Simulation summary

orthorhombic scandium cobalt germanide Sc₃Co₂Ge₃ in No. 63, wavelength: 633, thickness: 10 by DFT (PBEsol) => b* value 1, CIELAB chroma 4, solar absorptance αs (flat surface) 48 %, daylight transmittance at a film thickness of 10 nm 29 %, bandwidth of hyperbolic dispersion 0.00 eV, variation of reflectance R with polarisation at 633 nm 7 points
SnSe2 in P21/c by r2SCAN+rVV10 => magnetic moment per atom 0.00 μB per atom
cubic CsMnC₃N₃ in No. 225 by r2SCAN, from the optical spectrum => Drude plasma frequency 1.79 eV
tetragonal MnGe₂O₆ in No. 136 by hybrid DFT (HSE06) => frequency of the highest optical mode at Γ calculated with the HSE06 hybrid functional, neglecting LO–TO splitting 846 1/cm, HSE06 IIR of the most intense line 3213 km/mol per formula unit, total IR intensity per unit volume (HSE06) 115.75 km/mol per Å³, HSE06-calculated ratio of the strongest infrared line's strength to the summed strength of all lines 33 %, ν (strongest IR line, HSE06) 524 1/cm
Fe5Co2 in R-3m by r2SCAN+rVV10 => mass per unit volume 8.30 g/cc, ΔE vs. competing phases -1 meV/atom, cohesive energy 5.08 eV atom⁻¹, density of states at the Fermi level 0.29 per eV per atom
c-In₂O₃ by DFT (r2SCAN) => magnetic moment per atom 0.00 μB per atom
cubic cadmium zinc selenide CdZn₃Se₄ in No. 215 by DFT (r2SCAN) => lattice thermal conductivity along the a axis at 300 K from the Boltzmann transport equation with r2SCAN 8.34 W/(m K), b-axis lattice thermal conductivity at 300 K from the Boltzmann transport equation with r2SCAN 8.34 W/(m K), lattice thermal conductivity along [001] at 300 K obtained by solving the BTE with r2SCAN force constants 8.34 W/(m K), cutoff MFP giving half of the total lattice thermal conductivity at 300 K by the BTE with the r2SCAN meta-GGA 118.8 nm, isotopically pure average lattice thermal conductivity at 300 K (r2SCAN, BTE) 8.57 W/(m K), relative weight of four-phonon processes in the scattering of heat-conducting phonons at 300 K (r2SCAN Boltzmann transport) 15.4 %
InCr(BO3)2 in R-3 by r2SCAN+U (remark: the magnetic order is undecided) => site magnetic moment (max.) 2.47 Bohr magnetons, spontaneous magnetization 0.37 T, lowest energy among non-FM spin configurations, referenced to FM 0.0 meV per magnetic atom
triclinic Na₄SiO₄ in No. 2 by DFT (r2SCAN) => TDDFT absorption depth at 30.4 nm 23.9 nm, TDDFT absorption depth at 58.4 nm 13.4 nm, TDDFT reflectance at 30.4 nm 0.29 %, TDDFT reflectance at 58.4 nm 3.52 %
Ni14AlSn in P4/mmm by DFT (r2SCAN) => atomic volume 11.2 A^3/atom
tetragonal barium hafnium nitride BaHfN₂ in No. 129 by r2SCAN with the gap of HSE06, with independent particles => extinction coefficient κ of the film at a wavelength of 193 nm 1.42, thin-film refractive index (n) at λ = 193 nm 2.45
tetragonal Sn₃Fe₂ZnCu₆S₁₂ in No. 82, temperature: 300 by Boltzmann equation in the hybrid HSE06 (remark: without scattering by spins, k-mesh untested) => direction-averaged lattice thermal conductivity κ_lat at 300 K from the HSE06 phonon BTE 6.95 W/(m K), min. principal κL (300 K, BTE, HSE06) 6.48 W/(m K), κL,max/κL,min at 300 K (HSE06, BTE) 1.11
monoclinic SrSiN₂ in No. 14 by r2SCAN with the gap of HSE06, with independent particles => highest principal refractive index n_max (532 nm) 2.14
orthorhombic lanthanum tin silicide La₃SnSi in No. 65 by r2SCAN+rVV10 => mass per unit volume 6.09 g/cc, ΔE vs. competing phases 52 meV/atom, cohesive energy 4.96 eV atom⁻¹, density of states at the Fermi level 0.73 per eV per atom
monoclinic hafnium vanadium oxide HfVO₄ in No. 13 by r2SCAN+U, Reuss's bound at 300 K => Reuss-averaged bulk modulus at 300 K from r2SCAN with a Hubbard U correction 231.6 GPa
monoclinic In₃AsSe₃ in No. 8 by r2SCAN+rVV10 => lattice thermal conductivity along the a axis at 300 K from the Boltzmann transport equation with r2SCAN 1.88 W/(m K), b-axis lattice thermal conductivity at 300 K from the Boltzmann transport equation with r2SCAN 3.46 W/(m K), lattice thermal conductivity along [001] at 300 K obtained by solving the BTE with r2SCAN force constants 1.72 W/(m K), cutoff MFP giving half of the total lattice thermal conductivity at 300 K by the BTE with the r2SCAN meta-GGA 21.5 nm, isotopically pure average lattice thermal conductivity at 300 K (r2SCAN, BTE) 2.35 W/(m K), relative weight of four-phonon processes in the scattering of heat-conducting phonons at 300 K (r2SCAN Boltzmann transport) 34.1 %
Sc4C3 in I-43d by DFT (r2SCAN) => magnetic moment per atom 0.00 μB per atom
monoclinic bismuth magnesium manganese oxide Bi₂MgMnO₆ in No. 14, temperature: 300, grain: 50 by r2SCAN+U => 4-phonon to total scattering rate ratio τ_4ph⁻¹/τ_tot⁻¹ for heat-carrying modes (phonon BTE, r2SCAN+U, 300 K) 13.0 %, Λ50 (r2SCAN+U phonon BTE, 300 K) 21.4 nm, r2SCAN+U lattice thermal conductivity at 300 K for a grain size of 50 nm, normalized to the bulk value 79.5 %
monoclinic AgC₂O₂ in No. 14 by r2SCAN+rVV10 => atomic volume 11.8 A^3/atom
rhombohedral zirconium titanium nitride Zr₃TiN₄ in No. 166 by phonons alone in r2SCAN, at 300 K => conduction-electron mean free path at 300 K calculated with r2SCAN plus any correction for spin-orbit interaction 4.0 nm, ρph(300 K) from r2SCAN with any SOC correction 21.77 uOhm cm
monoclinic ZrHfSeS₅ in No. 6 by r2SCAN+D4 => lattice thermal conductivity along the a axis at 300 K from the Boltzmann transport equation with r2SCAN 8.71 W/(m K), b-axis lattice thermal conductivity at 300 K from the Boltzmann transport equation with r2SCAN 17.17 W/(m K), lattice thermal conductivity along [001] at 300 K obtained by solving the BTE with r2SCAN force constants 1.34 W/(m K), relative weight of four-phonon processes in the scattering of heat-conducting phonons at 300 K (r2SCAN Boltzmann transport) 7.0 %, cutoff MFP giving half of the total lattice thermal conductivity at 300 K by the BTE with the r2SCAN meta-GGA 76.2 nm, isotopically pure average lattice thermal conductivity at 300 K (r2SCAN, BTE) 9.17 W/(m K)
tetragonal zirconium titanium germanide ZrTi₃Ge₂ in No. 107 by DFT (r2SCAN) => atomic volume 17.4 A^3/atom
orthorhombic GdCN₂F in No. 63 by Meep, on r2SCAN with the gap of HSE06 => wire grid polarizer contrast ratio at 248 nm 4.9 dB, transmission of the wire grid at 248 nm 84 %
orthorhombic barium lanthanum telluride BaLa₃Te₄ in No. 65 by r2SCAN+rVV10 => magnetic moment per atom 0.00 μB per atom